DFT results

Crystal & Space group & Functional & Average electron effective mass [m_e] \\
\hline
Na2N3Br & P4/mbm & r2SCAN & 0.59 \\
CdSrBaAs₂ & Cmc2₁ & PBEsol & 0.11 \\